Simulation summary

Formula & Space group & System & Theory & Remark & Defect formation energy [eV] \\
\hline
SnGe$_{4}$Si & P3m1, trigonal & neutral Cu interstitial, 54-atom supercell, referenced to the pure elements & vdW-DF-cx & doubtful: it includes the strain energy of another functional's geometry & 1.5 \\
MgZnGe$_{2}$O$_{6}$ & R3, rhombohedral & neutral vacant Ge site (site 1 of 2), 40-atom supercell, referenced to the pure elements & DFT-PBE & - & 9.9 \\